Task: estimate the PBEsol+D3(BJ) result for Bi1 Cs3 Te3 (R3m).
Answer: theoretical electronic band gap 0.99 eV